Calculated properties

[LAK on r2SCAN geometries] AlSb (F-43m) with O on 6.25% of the Sb sites (1.1×10²¹ cm⁻³), periodic array of neutral dopants, at the undoped r2SCAN+rVV10 lattice, site symmetry 3m, no spin-orbit coupling (remark: not checked against measurements): theoretical mean energy of the second-lowest majority-spin impurity band in the gap (above the valence band edge) = 1.53 eV, theoretical bottom of the second-lowest majority-spin impurity band in the gap (above the valence band edge) = 1.26 eV, theoretical top of the second-lowest majority-spin impurity band in the gap (above the valence band edge) = 1.68 eV, filling of the second-lowest majority-spin impurity band in the gap = 0.0 %, share on O of the second-lowest majority-spin impurity band in the gap = 4 %, share on O's neighbors of the second-lowest majority-spin impurity band in the gap = 29 %
[HSE06 on r2SCAN geometries] β-Ga2O3:V (C2/m) with [V] = 1.6×10²¹ cm⁻³ (4.17% of the Ga sites), periodic array of neutral dopants, site beside 6 O, at the undoped r2SCAN lattice, site symmetry m, no spin-orbit coupling (remark: not checked against measurements): theoretical mean energy of the second-lowest majority-spin impurity band in the gap (above the valence band edge) = 1.67 eV, theoretical bottom of the second-lowest majority-spin impurity band in the gap (above the valence band edge) = 1.65 eV, theoretical top of the second-lowest majority-spin impurity band in the gap (above the valence band edge) = 1.68 eV, filling of the second-lowest majority-spin impurity band in the gap = 100 %, share on V of the second-lowest majority-spin impurity band in the gap = 80 %, share on V's neighbors of the second-lowest majority-spin impurity band in the gap = 13 %
[DFT (r2SCAN)] β-Ga2O3:V (C2/m) with [V] = 3.2×10²¹ cm⁻³ (8.33% of the Ga sites), periodic array of neutral dopants, site beside 6 O, at the undoped r2SCAN lattice, no spin-orbit coupling (remark: not checked against measurements): theoretical mean energy of the second-lowest majority-spin impurity band in the gap (above the valence band edge) = 2.31 eV, theoretical bottom of the second-lowest majority-spin impurity band in the gap (above the valence band edge) = 2.26 eV, theoretical top of the second-lowest majority-spin impurity band in the gap (above the valence band edge) = 2.37 eV, filling of the second-lowest majority-spin impurity band in the gap = 100 %, share on V of the second-lowest majority-spin impurity band in the gap = 84 %, share on V's neighbors of the second-lowest majority-spin impurity band in the gap = 9 %